{"compound": "gas-phase ligand exchange SnCl2 + Si(CH3)3(N(CH3)2) → Sn(N(CH3)2)Cl + SiCl(CH3)3", "method": "ωB97X-D3(BJ)", "length of the newly formed Sn–N bond in the first product [Å]": 2.01, "Mayer bond order of the first product's new tin–nitrogen bond": 1.04, "charge on Sn in the first product from Hirshfeld population analysis [e]": 0.40, "new Si–Cl bond length in the second product [Å]": 2.08, "MBO of the newly formed Si–Cl bond in product 2": 1.09, "Si Hirshfeld charge (product 2) [e]": 0.39}